First-principles data

Calculations on neutral B at an interstitial site (B(i)) in ZnCa4Ba in P4/mmm, no. 123 (supercell size: 24 atoms) with r2SCAN+SOC yield a DOS near EF (about ±0.4 eV) of 1.038 states/eV per atom.
With vdW-DF, we obtain for a neutral Y-on-Zn antisite in Y3Zn2Si4 in C2/m (27-atom cell) a DOS near EF (about ±0.4 eV) of 0.361 states/eV per atom.
With HSE06, we obtain for SnSc2As in R-3m, no. 166 a DOS near EF (about ±0.4 eV) of 0.294 states/eV per atom.
With r2SCAN+SOC, we obtain for a neutral vacancy on the Pd sublattice (V(Pd)) (next to 12 Pd) in Pd4Rh in R-3m, no. 166 (supercell size: 35 atoms) a DOS near EF (about ±0.4 eV) of 1.609 states/eV per atom.
Calculations on neutral H at an interstitial site (H(i)) in L12 Pd3Cr (supercell size: 32 atoms) with SOGGA yield a DOS near EF (about ±0.4 eV) of 1.147 states/eV per atom, a net spin magnetic moment per cell of 0.000 μ_B and a largest local magnetic moment (spin contribution) of 3.059 μ_B.
With TASK, we obtain for Sc5SnBi4 in I4/m a DOS near EF (about ±0.4 eV) of 0.249 states/eV per atom.
With r2SCAN, we obtain for Ag substituting for Ni in NiAl3 in Pnma (1 in 8) a DOS near EF (about ±0.4 eV) of 0.262 states/eV per atom.
Calculations on neutral H at an interstitial site (H(i)) in Cu2Si in P-62m, no. 189 (supercell size: 27 atoms) with r2SCAN yield a DOS near EF (about ±0.4 eV) of 0.247 states/eV per atom.
With LDA, we obtain for Au2Ir6TaY7 in Imm2, no. 44 (dopants far apart) a DOS near EF (about ±0.4 eV) of 0.621 states/eV per atom.
With HSE06, we obtain for a neutral vacancy on the C sublattice (V(C)) (site 3 of 3) in Ti3Nb2C5 in R-3m, no. 166 (supercell size: 40 atoms) a DOS near EF (about ±0.4 eV) of 0.234 states/eV per atom.
Calculations on a neutral native Cu interstitial (Cu(i)) in CuNbSe2 in P6_3mc, no. 186 (supercell size: 32 atoms) with HSE06 yield a DOS near EF (about ±0.4 eV) of 0.204 states/eV per atom.
Calculations on Zr substituting for Ca in CaRhAl5 in P4/mmm (1 in 4) with PBEsol yield a DOS near EF (about ±0.4 eV) of 0.300 states/eV per atom.
With BEEF-vdW, we obtain for a Bi atom occupying a Sn lattice site (Bi(Sn)) in SnGe9 in I-4m2, no. 119 (substituted fraction x = 1/5) a DOS near EF (about ±0.4 eV) of 0.138 states/eV per atom.
Calculations on Ti3TaSi2Ge2 in Pmm2, no. 25 with vdW-DF2 yield a DOS near EF (about ±0.4 eV) of 0.571 states/eV per atom.
Calculations on Sr2As3P3 in Cm, no. 8 with WC yield a DOS near EF (about ±0.4 eV) of 0.103 states/eV per atom.
Calculations on Fe substituting for Ti in TiAu2 in I4/mmm (1 in 9) with PBEsol yield a DOS near EF (about ±0.4 eV) of 0.665 states/eV per atom, a near-EF spin polarization of -0.21 %, a net spin magnetic moment per cell of 4.995 μ_B and a largest local magnetic moment (spin contribution) of 3.170 μ_B.
With SCAN+rVV10, we obtain for Sr2Zn4GeSi3 in P-4m2 a DOS near EF (about ±0.4 eV) of 0.193 states/eV per atom.
With PBEsol, we obtain for a P atom occupying an O lattice site (P(O)) (site 1 of 4) in mullite-type Fe4Bi2O9 (substituted fraction x = 1/18) (remark: not the ground state) a DOS near EF (about ±0.4 eV) of 0.597 states/eV per atom, a near-EF spin polarization of -57.06 %, a net spin magnetic moment per cell of 19 μ_B and a largest local magnetic moment (spin contribution) of 3.434 μ_B.
With r2SCAN, we obtain for a neutral vacancy on the B sublattice (V(B)) in Ir6Ti2B in P4/mmm, no. 123 (supercell size: 36 atoms) a DOS near EF (about ±0.4 eV) of 0.348 states/eV per atom.
Calculations on an O atom occupying a N lattice site (O(N)) in V4N2PAs in P-6m2, no. 187 (substituted fraction x = 1/8) with HSE06 yield a DOS near EF (about ±0.4 eV) of 0.498 states/eV per atom.
Calculations on a substitutional Y impurity (Y(Au)) in bcc gold (substituted fraction x = 1/32) with PBEsol yield a DOS near EF (about ±0.4 eV) of 0.275 states/eV per atom.
Calculations on a neutral vacancy on the Sb sublattice (V(Sb)) in In2BaSb in P4mm, no. 99 (supercell size: 32 atoms) with HSE06 yield a DOS near EF (about ±0.4 eV) of 0.292 states/eV per atom.
With r2SCAN, we obtain for a neutral vacancy on the C sublattice (V(C)) (next to 3 Al and 3 Zr) in Zr2HfAl4C6 in R-3m, no. 166 (supercell size: 52 atoms) a DOS near EF (about ±0.4 eV) of 0.149 states/eV per atom.
With PBEsol, we obtain for a neutral Mn-on-Ta antisite (Mn(Ta)) in Al2Ir2Mn2VTa in P-4m2, no. 115 (supercell size: 32 atoms) a DOS near EF (about ±0.4 eV) of 0.373 states/eV per atom, a near-EF spin polarization of 20.20 %, a net spin magnetic moment per cell of 1.888 μ_B and a largest local magnetic moment (spin contribution) of 2.599 μ_B.